Computed values

## TlAl3(BO3)4 (R32)
r²SCAN results
principal EFG component V$_{zz}$ at the Tl site: -6.09 ×10²¹ V/m²
η$_{Q}$(Tl): 0.00
principal EFG component V$_{zz}$ at the Al site: -0.31 ×10²¹ V/m²
η$_{Q}$(Al): 0.53
absolute value of the nuclear quadrupole coupling constant of aluminum: 1.10 MHz
highest ν$_{NQR}$(Al): 0.315 MHz

## Ga$_{3}$RhCa$_{3}$ (#12)
r²SCAN results
principal EFG component V$_{zz}$ at the Rh site: -3.03 ×10²¹ V/m²
η$_{Q}$(Rh): 0.15

## SnIrRhZr (#119)
r²SCAN results
principal EFG component V$_{zz}$ at the Zr site: -3.03 ×10²¹ V/m²
η$_{Q}$(Zr): 0.00
absolute value of the nuclear quadrupole coupling constant of zirconium: 12.9 MHz
highest ν$_{NQR}$(Zr): 3.87 MHz
principal EFG component V$_{zz}$ at the Rh site: -5.28 ×10²¹ V/m²
η$_{Q}$(Rh): 0.00

## Bi$_{2}$OF$_{4}$ (#15)
r²SCAN results
principal EFG component V$_{zz}$ at the Bi site: -34.8 ×10²¹ V/m²
η$_{Q}$(Bi): 0.61
absolute value of the nuclear quadrupole coupling constant of bismuth: 355 MHz
highest ν$_{NQR}$(Bi): 57.3 MHz
principal EFG component V$_{zz}$ at the O site: -1.55 ×10²¹ V/m²
η$_{Q}$(O): 0.71